DFT results

r2SCAN+rVV10 predicts that SrTeSe3 (space group Pnma) has a Te 5s orbital occupancy per atom of 1.9, a DOS-weighted average of E − E_VBM over occupied Te 5s states of -11.74 eV, a Te 5p orbital occupancy per atom of 3.2, a Se 4p orbital occupancy per atom of 4.7 and a DOS-weighted average of E − E_VBM over occupied Se 4p states of -2.64 eV.
r2SCAN+rVV10 gives Bi2SbS4Br (space group C2/m) a b-axis electron effective mass of 0.13 m_0, an electron effective mass in a direction tilted 3 degrees from the a axis of 0.16 m_0 and an electron effective mass at 3° from the normal to the ab plane of 0.32 m_0.
r²SCAN gives Hf2Cu2Ga3 (space group Cmcm) a Hf 5d orbital occupancy per atom of 3.1, a normalized first moment of the occupied Hf 5d projected density of states about E_F of -2.22 eV, a Cu 3d orbital occupancy per atom of 9.7, a normalized first moment of the occupied Cu 3d projected density of states about E_F of -3.50 eV, a Ga 4s orbital occupancy per atom of 1.1 and a normalized first moment of the occupied Ga 4s projected density of states about E_F of -7.16 eV.
r²SCAN predicts that Ti6WZn5 (space group Cmmm) has a Drude plasma energy ħΩ_p of 2.12 eV, a √⟨v_F²⟩ of 1.96 ×10⁵ m/s, a product of electrical resistivity ρ and carrier mean free path λ of 22.7 ×10⁻¹⁶ Ω m², a smallest principal plasma frequency of 1.40 eV, a max. plasma freq. of 2.56 eV and a ρλ product along the best axis of 15.9 ×10⁻¹⁶ Ω m².